Formula  Symmetry  Case  experiment  Method  Result
MoRuNiAl  P4mm  with the lattice vectors of TaRuNiAl  -  AM05  average DOS within approximately ±0.2 eV of the Fermi level 1.231 states/eV per atom; average electron speed at the Fermi level 2.413 10⁵ m/s
cubic SrCl2  -  -3% [111] uniaxial strain  unstrained SrCl2 (C1 (fluorite or antifluorite type), Fm-3m): a = 6.98 Å; unstrained SrCl2 (Fm-3m): density 3.054 g/cm³ (specific gravity)  PBEsol  cell length a 6.888 angstrom; D_calc 3.226 g/cm^3; ⟨dNN⟩ 2.933 angstrom; d_min(Cl–first shell) 2.933 angstrom; largest Cl–ligand distance in the first coordination shell 2.999 angstrom; mean ε_trans 1.162 %